Task: estimate the DFT-LDA result for Y-doped polar orthorhombic (Pca2_1) ZrO2 with Y on 6.25% of cation sites, compensating vacancies on 1.56% and uncompensated vacancies on 3.12% of the O sites (stress-free, one quasi-random Zr30Y2O61 cell, uniform polarization reversal through the tetragonal structure) (remark: the same calculation in r2SCAN+rVV10 missed its lab check; real films switch at far lower fields).
Answer: forward-switching intrinsic Ec, from the steepest gradient of the energy–polarization path 12.7 MV/cm and intrinsic Ec from the steepest slope of the path (backward) 8.2 MV/cm

Task: estimate the DFT-LDA result for polar orthorhombic Hf0.5Zr0.5O2 (space group Pca2₁) ((111) film at +2% biaxial strain, one quasi-random Hf16Zr16O64 cell, uniform polarization reversal with oxygen crossing the cation planes, through Pbcm) (remark: the same calculation in r2SCAN+rVV10 missed its lab check; real films switch at far lower fields).
Answer: forward-switching intrinsic Ec, from the steepest gradient of the energy–polarization path 17.1 MV/cm and intrinsic Ec from the steepest slope of the path (backward) 17.4 MV/cm

Task: estimate the r2SCAN+rVV10 result for Zn-Si co-doped wurtzite AlN with 8.33% Zn and 8.33% Si on the cation sites (stress-free, one quasi-random Al40Zn4Si4N48 cell, uniform polarization reversal through the layered hexagonal structure) (remark: this method missed its lab check; real films switch at far lower fields).
Answer: forward-switching intrinsic Ec, from the steepest gradient of the energy–polarization path 34.4 MV/cm and intrinsic Ec from the steepest slope of the path (backward) 35.0 MV/cm

Task: estimate the r²SCAN result for cerium-doped Hf0.5Zr0.5O2 in the polar Pca2_1 phase, Ce on 6.25% of cation sites (stress-free, one quasi-random Hf15Zr15Ce2O64 cell, uniform polarization reversal with the polar and spacer layers swapping roles) (remark: the same calculation in r2SCAN+rVV10 missed its lab check; another path to the same state is lower; real films switch at far lower fields).
Answer: forward-switching intrinsic Ec, from the steepest gradient of the energy–polarization path 12.8 MV/cm and intrinsic Ec from the steepest slope of the path (backward) 12.5 MV/cm

Q: What does DFT-LDA give for polar orthorhombic (Pca2_1) HfO2, Al on 6.25% of cation sites, Si on 3.12% of cation sites, compensating O vacancies on 1.56% of O sites (stress-free, one quasi-random Hf29Al2SiO63 cell, uniform polarization reversal with oxygen crossing the cation planes, through Pbcm) (remark: the same calculation in r2SCAN+rVV10 missed its lab check; real films switch at far lower fields)?
A: The forward-switching intrinsic Ec, from the steepest gradient of the energy–polarization path is 22.5 MV/cm and the intrinsic Ec from the steepest slope of the path (backward) is 16.0 MV/cm.

Q: What does r²SCAN give for polar o-HfO2 with 6.25% of the cations replaced by Fe and 1.56% of the O sites left vacant as compensation (stress-free, one quasi-random Hf30Fe2O63 cell, uniform polarization reversal with oxygen crossing the cation planes, through Pbcm) (remark: the same calculation in r2SCAN+rVV10 missed its lab check; real films switch at far lower fields)?
A: The forward-switching intrinsic Ec, from the steepest gradient of the energy–polarization path is 16.7 MV/cm and the intrinsic Ec from the steepest slope of the path (backward) is 16.5 MV/cm.

Task: estimate the GGA-PBEsol result for layered Sr-doped Pca2₁ ZrO2, Sr on 6.25% of cation sites filling adjacent cation planes ⊥ b in turn, with compensating vacancies on 3.12% of O sites (stress-free, Zr30Sr2O62 cell, uniform polarization reversal with oxygen crossing the cation planes, through Pbcm) (remark: the same calculation in r2SCAN+rVV10 missed its lab check; real films switch at far lower fields).
Answer: forward-switching intrinsic Ec, from the steepest gradient of the energy–polarization path 18.0 MV/cm and intrinsic Ec from the steepest slope of the path (backward) 18.1 MV/cm

Q: What does DFT-LDA give for polar o-ZrO2 with 3.12% of the cations replaced by Ca and 1.56% of the O sites left vacant as compensation ((111) film at +3% biaxial strain, one quasi-random Zr31CaO63 cell, uniform polarization reversal with oxygen crossing the cation planes, through Pbcm) (remark: the same calculation in r2SCAN+rVV10 missed its lab check; real films switch at far lower fields)?
A: The forward-switching intrinsic Ec, from the steepest gradient of the energy–polarization path is 16.4 MV/cm and the intrinsic Ec from the steepest slope of the path (backward) is 16.1 MV/cm.

Q: What does r²SCAN give for V/N co-substituted polar orthorhombic HfO2, V at 3.12% of the cation sublattice and N at 1.56% of the anion sublattice (stress-free, one quasi-random Hf31VO63N cell, uniform polarization reversal through the tetragonal structure) (remark: the same calculation in r2SCAN+rVV10 missed its lab check; the tetragonal structure is distorted; real films switch at far lower fields)?
A: The forward-switching intrinsic Ec, from the steepest gradient of the energy–polarization path is 19.1 MV/cm and the intrinsic Ec from the steepest slope of the path (backward) is 19.7 MV/cm.

Task: estimate the r²SCAN result for wurtzite Al0.67Sc0.33N doped with 8.33% Ga on the cation sites (stress-free, one quasi-random Al28Sc16Ga4N48 cell, uniform polarization reversal through the layered hexagonal structure) (remark: the same calculation in r2SCAN+rVV10 missed its lab check; real films switch at far lower fields).
Answer: forward-switching intrinsic Ec, from the steepest gradient of the energy–polarization path 14.6 MV/cm and intrinsic Ec from the steepest slope of the path (backward) 14.8 MV/cm

Q: What does DFT-LDA give for polar orthorhombic (Pca21) Hf0.5Zr0.5O2 with Gd on 6.25% of the cation sites and compensating vacancies on 1.56% of the O sites (stress-free, one quasi-random Hf15Zr15Gd2O63 cell, uniform polarization reversal with oxygen crossing the cation planes, through Pbcm) (remark: the same calculation in r2SCAN+rVV10 missed its lab check; real films switch at far lower fields)?
A: The forward-switching intrinsic Ec, from the steepest gradient of the energy–polarization path is 17.8 MV/cm and the intrinsic Ec from the steepest slope of the path (backward) is 16.6 MV/cm.

Task: estimate the r2SCAN+rVV10 result for titanium-doped HfO2 in the polar Pca2_1 phase, Ti on 6.25% of cation sites ((001) film at -2% biaxial strain, one quasi-random Hf30Ti2O64 cell, uniform polarization reversal through the tetragonal structure) (remark: this method missed its lab check; real films switch at far lower fields).
Answer: forward-switching intrinsic Ec, from the steepest gradient of the energy–polarization path 20.7 MV/cm and intrinsic Ec from the steepest slope of the path (backward) 21.1 MV/cm